Calculated properties

- bare Cu(111) slab, surface Cu atom (bonded to 9 Cu, and to N of the adsorbate; 0.1 Å above the adsorbate-free surface's top heavy atom; one of 2 alike) beside intact adsorbed Me2NNH2, adsorbed at an areal density of 1.14/nm²: r2SCAN on r2SCAN+rVV10 geometries ground-state q_Bader(Cu) 0.12 e, Bader charge of Cu with the core hole (hole charge included) 0.62 e, spread of the Cu 2p3/2 initial-state shifts across like atoms (highest minus lowest) 0.08 eV